* Sn₂W [P6₂22, #180], (0001) slab, t_film = 7.5 Å: PBE specific surface energy 0.95 J/m²
* W₃S₅Se [Cm, #8]: r2SCAN+D3(BJ) average interlayer distance d 6.268 Å
* AgYTe₂ [P-42₁m, #113], (100) slab, t_film = 10.4 Å: HSE06@PBE conduction band minimum below the vacuum level 4.29 eV
* SnGe [R-3m], (0001) surface, 21.5 Å film, hydrogen-capped: PET-OMat-S (machine-learned potential) γ (relative to bulk and molecular H₂) 0.357 J/m²
* ordered Pb₂ZnSe₀.₅Te₂.₅ [Pm, #6], point defect P_Te (site 4 of 5), with 20% phosphorus: PBEsol+U (remark: doubtful) net μ_spin per cell 0.058 μ_B, maximum local spin moment 0.013 μ_B
* ZrNiSi2 [Pmn21], (100) surface, 9.6 Å film: PBEsol specific surface energy 1.58 J/m²
* L10 AlTi, point defect Si_Al, 1 of 16 replaced: LDA density of states N(E) averaged over approximately EF ± 0.4 eV 0.851 states/eV per atom
* MgAgAs-type SnAuSc, (110) slab, t_film = 6.8 Å: PBEsol theoretical band gap 0.00 eV
* Sn₂PbCd₃S₆ [Pm, #6]: PBE mean Pb–neighbor distance (6 nearest neighbors) 2.948 Å, mean Cd–neighbor distance (6 nearest neighbors) 2.813 Å
* ordered SrZr₀.₅Ti₀.₅O₃ [Fm-3m, #225]: SCAN theoretical band gap 2.99 eV
* pyrite FeS₂, point defect Ir_Fe, 1 of 8 replaced: PBE energy of substitution 0.58 eV
* PtPdTe₂ [C2/m, #12], (001) slab, t_film = 20.3 Å: PBEsol (remark: doubtful: it includes the strain energy of another functional's geometry) specific surface energy 0.86 J/m²
* Pb2HfZrO6 [R3m]: PBEsol hole effective mass (harmonic mean over directions) 0.860 m₀
* FeB-type HfSi, (001) slab, t_film = 10.5 Å: PBE specific surface energy 2.32 J/m²
* ordered Hf₀.₅Ti₀.₅GeSi [F222, #22]: PBE unit-cell edge length a 5.043 Å, lattice constant b 8.644 Å, lattice parameter c 8.899 Å, mass density 7.324 g cm⁻³, average nearest-neighbor distance ⟨dNN⟩ 2.646 Å, minimum distance between any two atoms 2.635 Å
* BiSbSeTe₂ [R3m, #160], ultrathin sheet, 3-layer stack: PBE+D3(BJ) (remark: doubtful) conduction band minimum below the vacuum level 4.65 eV